* amorphous InGaZnO4 of low density (5.24 g/cm³), O atom (neighbours Ga at 1.82 Å (which has 3 O), Zn at 2.05 Å (4 O), Zn at 2.15 Å (4 O), In at 2.53 Å (5 O); 2.06 Å from the defect) at an O vacancy (charge +1; the missing O was bonded to 2 Ga and 1 Zn; nearest metals Ga at 1.6 Å, Ga at 1.8 Å, Zn at 2.0 Å, Zn at 3.1 Å and Ga at 3.7 Å): HSE06 on r2SCAN geometries (remark: a learned potential made the glass; this form is never the stable one in HSE06) l = 0 component of the spin population in the atom's PAW augmentation sphere 0.005 electrons, p-orbital spin population in the atom's PAW sphere 0.080 electrons